First-principles data

Compound; Space group; Functional; Result
CH3Br; Cmc21, no. 36; r2SCAN+rVV10; formation energy -0.19 eV/atom
BaSr2Po3; P-3m1, no. 164; r2SCAN+rVV10; "energy above hull 5 meV/atom; cohesive energy 4.03 eV/atom; density 6.27 g/cm³; formation energy with spin-orbit coupling -1.686 eV/atom"
TaCoAu; I4mm, no. 107; DFT-r2SCAN; "quadrupole coupling size (Co) 69.0 MHz; highest NQR line (Co) 14.7 MHz"
Rh2NiGe; Fm-3m, no. 225; DFT-r2SCAN; bulk modulus 223 GPa